DFT results

- amorphous In-Ga oxide (In:Ga = 1:2), Ga atom (bonded to 4 O at 1.84 to 1.93 Å), defect-free, quenched sample 6: LAK on r²SCAN geometries (remark: such values missed their lab check; a learned potential made the glass) nuclear quadrupole coupling constant C_Q of ⁷¹Ga 21.2 MHz
- amorphous In-Ga oxide (In:Ga = 1:5), Ga atom (bonded to 4 O at 1.80 to 1.87 Å), defect-free, quenched sample 3: LAK on r²SCAN geometries (remark: such values missed their lab check; a learned potential made the glass) nuclear quadrupole coupling constant C_Q of ⁷¹Ga -23.0 MHz
- a-Ga-Zn-O (cation ratio Ga:Zn = 5:1), Ga atom (bonded to 4 O; 3.37 Å from the defect) at an O vacancy (charge +2; the missing O was bonded to 3 Ga; nearest metals Ga at 2.0 Å, Ga at 2.1 Å, Ga at 2.7 Å, Ga at 2.7 Å and Zn at 3.2 Å): HSE06 on r²SCAN geometries (remark: such values missed their lab check; a learned potential made the glass) nuclear quadrupole coupling constant C_Q of ⁷¹Ga 17.5 MHz
- amorphous Ga-Zn oxide (Ga:Zn = 2:1), Ga atom (bonded to 4 O; 2.99 Å from the defect) at interstitial H (charge -1; as a hydroxyl; nearest metals Ga at 2.5 Å, Zn at 2.5 Å, Zn at 2.5 Å, Ga at 3.0 Å and Ga at 3.0 Å): r²SCAN (remark: such values missed their lab check; a learned potential made the glass; metals trap two of the electrons; includes a lasting rearrangement of the glass) nuclear quadrupole coupling constant C_Q of ⁷¹Ga -16.4 MHz, quadrupolar asymmetry parameter ηQ 0.79